Calculated properties

interstitial H in amorphous In-Hf oxide (In:Hf = 5:1), charge -1, as a hydroxyl whose O is bonded to Hf at 2.25 Å, In at 2.37 Å, Hf at 2.51 Å, with the next O 1.91 Å from H; r2SCAN (remark: a learned potential made the glass; this method's wavenumbers just missed their lab check); harmonic O-H stretch wavenumber 3446 cm-1; O-H bond length 0.979 Å; Bader charge of H 0.60 e
adsorbate-free Ru(0001), band of the in-plane vibration of H bonded to three Ru (the lower in wavenumber of 2 such; one mode per cell) at the reacting site after the step OMe* → H2C=O* + H* (earlier: OMe is adsorbed alone), supercell cross-section 1.0 nm²; PBEsol (remark: not checked against measurements; the product may have lower forms); infrared intensity (per cell, field normal to the surface) 0.0 km/mol
fluorine substituting for oxygen in amorphous indium gallium zinc oxide (In:Ga:Zn = 3:1:1), O site initially coordinated by four In (2.10, 2.18, 2.23, 2.40 Å), Fermi level at the CBM, chemical potentials from ½F2 and ½O2; HISS (remark: a learned potential made the glass; not checked against measurements; one site in one model; includes a lasting rearrangement of the glass); formation energy (charge +1) -0.51 eV
cubic NbC (Fm-3m), bound O–vacancy pair, with the vacancy on the C site,, O in 6-fold Nb coordination; RPBE on rescaled r2SCAN geometries (remark: not checked against measurements); binding energy of interstitial O to the vacancy (positive if they attract, without zero-point energy) 4.17 eV; binding energy of interstitial O to the vacancy (positive if they attract, with zero-point energy from r2SCAN) 4.17 eV